| Compound | System | Method | Remark | Fermi contact coupling of 1H at the atom carrying the most spin, charge state 0 [MHz] |
|---|---|---|---|---|
| interstitial H near the SiO<sub>2</sub>/4H-SiC interfaces on both polar faces | 4.1 Å into the amorphous SiO2 from interface 2, the C face, (000-1), of 4H-SiC against SiO2, bonded to 1 O at charge +1, bonded to 1 Si at charge -1 | DFT-HSE06 | one site in one model; this method missed its lab check | 1461.8 |
| near-interface interstitial H atom in the Al<sub>2</sub>O<sub>3</sub>-on-GaN(0001) stack | 2.0 Å into the amorphous Al2O3 from interface 2, the N face, (000-1), of GaN against Al2O3, bonded to 1 O at charge +1, bonded to 2 Al at charge -1 | DFT-HSE06 | one site in one model; this method missed its lab check | 1272.0 |
| H_i point defect near the interface of a-HfO<sub>2</sub> on a-In<sub>3</sub>GaZn<sub>2</sub>O<sub>8</sub> | 3.0 Å into the amorphous In3GaZn2O8 from interface 1, bonded to 1 O at charge +1, bonded to 1 Hf + 1 Zn at charge -1 | DFT-HSE06 | one site in one model; this method missed its lab check | 1351.1 |